| Crystal | Symmetry | System | Method | Result |
|---|---|---|---|---|
| wurtzite aluminium nitride | P63mc | substitutional Hg on the Al site, charge +1, spin 1, about Cs symmetry, nucleus: Al with 4 N at 1.87 to 1.92 Å, 1.92 Å from the atom with the most spin | r2SCAN on HSE06 geometries | ²⁷Al CQ 6.01 MHz; net unpaired spin inside the atomic Voronoi polyhedron 0.000 electrons |
| alpha-Al2O3 | R-3c | Ga on Al's site next to N on O's site, charge 0, spin 1/2, about C1 symmetry, nucleus: Al with 5 O at 1.86 to 2.00 Å and 1 N at 1.89 Å, 1.89 Å from the atom with the most spin | DFT-HSE06 | ²⁷Al CQ -6.12 MHz; asymmetry parameter of the electric-field-gradient (EFG) tensor 0.44; net unpaired spin inside the atomic Voronoi polyhedron 0.002 electrons; Ns↑ − Ns↓ in the atom's PAW sphere -0.002 electrons; PAW-sphere p spin population of the atom -0.003 electrons; integrated d spin density inside the atomic PAW sphere 0.002 electrons |